Calculated properties

monoclinic CaORu2S5 [Cm], uniaxial strain ∥ [100]: -2% / CHGNet 0.3.0 (machine-learned potential) / V/N 17.0 Å³/atom
orthorhombic perovskite barium titanate / PBEsol+U / one-third of the trace of the high-frequency dielectric tensor 5.592 / polarization-averaged long-wavelength refractive index 2.365 [measured: refractive index 2.395 (orthorhombic, at 589 nm, least principal value); BaTiO3 (P4mm): electronic permittivity 5.4]